Computed values

substitutional Mo at the Co site 3.0 Å below the Co/Si-terminated CoSi(100) surface / r2SCAN+rVV10 on rescaled rev-vdW-DF2 geometries (remark: the same calculation in rev-vdW-DF2 missed its lab check on pure metals; the slab may have a lower magnetic state; the clean slab may be magnetic) / Mo-for-Co substitutional energy E_subst (reference states: pure solid Mo, pure ferromagnetic solid Co): 1.73 eV
In-Ga-Zn oxide (amorphous, 1:3:2 metal atomic ratio), Ga atom (bonded to 4 O; 3.53 Å from the defect) at interstitial H (charge -1; as H on metal; nearest metals Ga at 1.5 Å, Zn at 2.6 Å, Ga at 3.0 Å, Ga at 3.0 Å and Ga at 3.1 Å) / DFT (r2SCAN) (remark: such values missed their lab check; a learned potential made the glass; usually not the lowest form at this charge) / NQCC C_Q for Ga-71: -10.9 MHz / quadrupolar asymmetry parameter ηQ: 0.54